Simulation summary

orthorhombic Mg₂Zn₂SiGeO₈ (space group Imm2)
functional: rigid-ion Morse (force field)
bulk modulus: 180 GPa

rhombohedral zinc silicon nitride (ZnSiN₂) (space group R3m)
functional: PET-OMAD-S (machine-learned potential)
bulk modulus: 182 GPa

Sn5SiGe6 (space group P3m1)
functional: GFN1-xTB (tight binding)
bulk modulus: 63 GPa

cubic Si₄Ge₃C (space group P4̄3m)
functional: GFN1-xTB (tight binding)
bulk modulus: 100 GPa